Calculated properties

Q: What does HSE give for Cd1 Pb4 Se5 in R-3m?
A: The ΔHf is -0.61 eV atom⁻¹.

Q: What does GGA-PBEsol give for Co2 Ni1 O6 Ti1 in R3?
A: The ΔHf is -1.59 eV atom⁻¹.

Task: estimate the r2SCAN+D3(BJ) result for Cd3 Hg3 S3 Se2 Te1 in Cm (remark: doubtful: it includes the strain energy of another functional's geometry).
Answer: ΔHf -0.49 eV atom⁻¹

Task: estimate the r²SCAN result for TiCo3Al5 in Imm2.
Answer: ΔHf -0.21 eV atom⁻¹

Q: What does PET-OMat-S (machine-learned potential) give for Co3 Ir1 Nb2 in R-3m?
A: The ΔHf is -0.23 eV atom⁻¹.

Q: What does MACE-MPA-0 (machine-learned potential) give for As2 Bi1 Sc3 in P63/mmc?
A: The ΔHf is -1.15 eV atom⁻¹.

Q: What does GGA-PBEsol give for Ba2 Bi5 Sn1 in I4mm?
A: The ΔHf is -0.53 eV atom⁻¹.

Task: estimate the rVV10 result for carbon ditelluride in Pnma.
Answer: ΔHf 1.08 eV atom⁻¹

Task: estimate the HSE06+D3(BJ) result for VS2 in P63mc (remark: doubtful: it includes the strain energy of another functional's geometry).
Answer: ΔHf -1.00 eV atom⁻¹

Task: estimate the HSE result for Au2CuSb in P4/mmm (remark: doubtful: it includes the strain energy of another functional's geometry).
Answer: ΔHf 0.07 eV atom⁻¹

Q: What does GGA-PBEsol give for Al5 Co1 Cu4 in P4/mmm?
A: The ΔHf is -0.28 eV atom⁻¹.

Q: What does DFT-LDA give for WFe5 in P-62m (remark: doubtful: it includes the strain energy of another functional's geometry)?
A: The ΔHf is -0.05 eV atom⁻¹.

Q: What does r²SCAN give for Cs3ScBr6 in Fm-3m?
A: The ΔHf is -2.13 eV atom⁻¹.

Q: What does r²SCAN give for Co1 Mn1 V6 in Pm-3?
A: The ΔHf is -0.10 eV atom⁻¹.

Q: What does HSE06+D3(BJ) give for Zr3S2SeTe3 in R3 (remark: doubtful: it includes the strain energy of another functional's geometry)?
A: The ΔHf is -1.37 eV atom⁻¹.

Q: What does HSE give for Ag1 Ba2 Cu1 Sb2 in P-6m2?
A: The ΔHf is -0.89 eV atom⁻¹.